Q: What does PBEsol give for Ga2AlPAs2 (Pm) (-1% biaxial strain in the (001) plane)?
A: The distance from aluminum to the furthest atom in its first coordination sphere is 2.455 Å and the out-of-plane strain ε⊥ for the (001) orientation is 0.472 %.

Q: What does PBEsol give for Sn5Si7 (#8) (-1% biaxial strain in the (001) plane)?
A: The average volume per atom is 25 Å3/atom.